Calculated properties

Calculations on FePd (P6₃/mmc) (+2% (0001) biaxial strain) with MEAM (force field) yield a volume of 13.9 Å³ per atom. With DFT (LDA), we obtain for PbZrO₂Se (P4/mmm) (P = 7.5 GPa) a calculated E_gap of 0.79 eV.